Computed values

p(2×2) asymmetric-dimer reconstruction of clean Ge(100), N atom (bonded to 2 C and Sn, and to Ge of the surface; one of 2 alike) of intact adsorbed Sn(NMe2)4, coverage 0.78 per nm² | r2SCAN ΔSCF on r2SCAN+rVV10 geometries (remark: not checked against measurements; at best metastable, as a reacted form is lower) | N 1s core-level shift in the initial-state approximation, referenced to N bonded to 2 C and Sn in gaseous tetrakis(dimethylamino)tin 3.07 eV